r2SCAN+SOC run on SrMnIrP2 (space group I-4m2), (100) surface, 3.9 Å film finished: net magnetic moment μ = 0.79 μB per atom
DFT-LDA run on chromium monogermanide(10-10) (space group P6/mmm, hexagonal), slab thickness = 5.7 Å finished: net magnetic moment μ = 0.61 μB per atom
hybrid DFT (HSE06) run on UNi2As2 (space group P4/nmm), (100) surface, 8.3 Å film finished: net magnetic moment μ = 0.68 μB per atom
DFT-LDA run on Mn2As2O7 (space group C2/m), (110) surface, 10.4 Å film (remark: not the ground state) finished: net magnetic moment μ = 0.91 μB per atom
hybrid DFT (HSE06) run on manganese gallium germanide (MnGaGe) (space group I4/mmm, tetragonal), (100) surface plane, slab thickness = 7.8 Å finished: net magnetic moment μ = 1.33 μB per atom
HISS run on Ta2Nb5, (0001) film, about 13 Å thick ({111} on the underlying cubic axes), with V for the outermost Ta (remark: doubtful: the result may owe much to the strain of another method's geometry) finished: net magnetic moment μ = 0.17 μB per atom
PBEsol+U+SOC run on GdPdSb, (10-10) film, about 8 Å thick finished: net magnetic moment μ = 2.34 μB per atom
hybrid DFT (HSE06) run on IrCo intermetallic (space group R-3m, rhombohedral), (0001) surface plane, slab thickness = 8.3 Å finished: net magnetic moment μ = 1.44 μB per atom